NaCuMnSe₂ [P3m1] / r2SCAN+rVV10 / ΔH_f: -0.84 eV/atom
Cr3Si-type Nb₃Rh / DFT (r2SCAN) / density ρ: 9.28 g/cm³ / energy relative to the most stable decomposition products: -29 meV/atom / cohesion energy: 6.47 eV/atom / DOS at the Fermi level: 0.56 per eV per atom